Simulation summary

monoclinic Ba2ZnO3 (#15)
functional: HSE
calculated least direct gap: 4.42 eV